DFT results

Zr2Ti2C3N (R-3m) by SevenNet-l3i5 (machine-learned potential) → formation energy per atom -1.05 eV per atom
CaCu6As2 (P4/mmm) by AM05 (remark: doubtful: it includes the strain energy of another functional's geometry) → formation energy per atom -0.24 eV per atom
Mg2ZnAl (P4mm) by r²SCAN → formation energy per atom 0.02 eV per atom
PdIn2F5 (P4/mmm) by OFR2 (remark: doubtful: it includes the strain energy of another functional's geometry) → formation energy per atom -1.45 eV per atom
K2TaNbO6 (Cm) by GGA-PBEsol → formation energy per atom -2.67 eV per atom
HfSnPt2Se8 (C2/m) by MS1 (remark: doubtful: it includes the strain energy of another functional's geometry) → formation energy per atom -0.59 eV per atom
Ni6Al5Sn (Cmmm) by HSE → formation energy per atom -0.61 eV per atom
Ti4AuZn3 (P4/mmm) by HSE (remark: doubtful: it includes the strain energy of another functional's geometry) → formation energy per atom -0.17 eV per atom
BiAsTe (Pnma) by GGA-PBEsol → formation energy per atom -0.03 eV per atom
C4H4Br2 (P-1) by rVV10 → formation energy per atom -0.05 eV per atom
Rh7Zn (Fm-3m) by r2SCAN+SOC → formation energy per atom -0.09 eV per atom
MoPtSi (Cmmm) by HSE → formation energy per atom -0.28 eV per atom